First-principles data

As dangling-bond defect (two As–Ga back bonds, one As–In) after Cl addition, in the interfacial region of Al2O3 on In0.5Ga0.5As(110), In0.5Ga0.5As side, 0.6 Å from interface 1, i.e. the upper (110) face of In0.5Ga0.5As meeting Al2O3 | HISS (remark: one site in one model; a lower structure may be missing; the passivant doesn't stay bonded at the defect; the defect moves or rebonds away from this site; its depth differs with its charge; the same calculation in HSE06 missed its lab check) | transition level above valence band of In0.5Ga0.5As (0/-1): 0.21 eV | transition level above valence band of In0.5Ga0.5As (-1/-2): 0.48 eV